{"formula": "ordered InAlSe1.5Te1.5", "sg": "Pm", "case": "freestanding sheet, 1 layer", "xc": "PBE+D3(BJ)", "remark": "doubtful", "work function [eV]": 5.2}
{"formula": "(0001) MnV2 surface", "sg": "P-3m1", "case": "13.0 Å film", "xc": "PBE", "remark": "doubtful", "work function [eV]": 3.7}
{"formula": "(010) ordered NiGe0.5Si0.5 surface", "sg": "Pmn21", "case": "5.3 Å film", "xc": "PBE", "work function [eV]": 4.7}
{"formula": "rock-salt ScSb", "sg": "Fm-3m", "case": "(001) surface, 17.7 Å film", "xc": "RPBE", "work function [eV]": 4.2}
{"formula": "TiSi", "sg": "Cmmm", "case": "(100) surface, 14.5 Å film", "xc": "LDA", "work function [eV]": 4.0}
{"formula": "CoCuAl2", "case": "(110) film, about 10 Å thick, with Sn for the outermost Al", "xc": "PBE", "work function [eV]": 4.1}
{"formula": "(100) PtRu surface", "sg": "Pmn21", "case": "6.8 Å film", "xc": "PBEsol", "work function [eV]": 5.0}
{"formula": "(111) L12 Co3Ta surface", "sg": "Pm-3m", "case": "10.4 Å film", "xc": "RPBE", "work function [eV]": 4.8}
{"formula": "(111) Cu3Au-type InLa3 surface", "case": "8.8 Å film", "xc": "PBEsol", "work function [eV]": 2.5}
{"formula": "(001) CuBa2O3 surface", "sg": "Immm", "case": "19.5 Å film", "xc": "PBEsol", "work function [eV]": 1.7}
{"formula": "(110) VScGe4 surface", "sg": "F222", "case": "8.7 Å film", "xc": "PBEsol", "work function [eV]": 4.1}
{"formula": "B20 CoSi", "sg": "P213", "case": "(001) surface, 8.8 Å film", "xc": "LDA", "work function [eV]": 4.8, "experimental value": "CoSi (P213): work function 4.87 eV (polycrystal)"}